crystal; space group; case; functional; remark; ΔE_f [eV atom⁻¹]; measured
cadmium mercury zinc selenide CdHg3Zn2Se6; P3m1; -; DFT-LDA; doubtful: it includes the strain energy of another functional's geometry; -0.35; -
ordered Zn0.5Cd0.25Hg0.25Te; Cm; -; r2SCAN meta-GGA; doubtful: it includes the strain energy of another functional's geometry; -0.46; -
scandium aluminum nitride Sc5Al2N7; R-3m; -; PET-MAD-S 1.6 (machine-learned potential); -; -1.96; -
GaP; R-3m; -; r2SCAN meta-GGA; doubtful: it includes the strain energy of another functional's geometry; -0.37; GaP (cubic, F-43m): formation enthalpy -102.5 kJ/mol (298 K)
Rh-Cu-Al compound RhCuAl2; P4/mmm; -; DFT (PBE); -; -0.63; -
Fe2CoMnB4; Pm; -; PET-OMat-S (machine-learned potential); -; -0.39; -
gold cobalt selenide AuCoSe2; Amm2; -; DFT (PBE); doubtful; 0.29; -
Sc4GaN5; I4/m; -; DFT (PBEsol); -; -1.67; -
GaAl5N3As3; P3m1; -; MACE-MPA-0 (machine-learned potential); -; -0.64; -
ordered Ta0.5Nb0.5P; Imm2; -; DFT (PBE); -; -0.99; -
Co-Pd compound Co3Pd; C2/m; in the ferromagnetic phase; RPBE; doubtful: it includes the strain energy of another functional's geometry; 0.11; -
rutile-type ruthenia; -; -; DFT (PBE); doubtful: it includes the strain energy of another functional's geometry; -1.00; formation enthalpy -305 kJ/mol (tetragonal, 298 K)
Li-Ca-Sn compound LiCaSn; P-6m2; -; r2SCAN meta-GGA; -; -0.64; -
cubic potassium hexabromostannate(IV); -; -; r2SCAN meta-GGA; -; -1.47; K2SnBr6 (phase not stated): formation enthalpy -1218 kJ/mol (298 K)
AlB3P4; C2/m; -; r2SCAN meta-GGA; doubtful: it includes the strain energy of another functional's geometry; -0.02; -
carborundum (SiC); Pmma; -; AM05; doubtful: it includes the strain energy of another functional's geometry; 0.47; SiC (phase not stated): formation enthalpy -15 kcal/mol (298 K)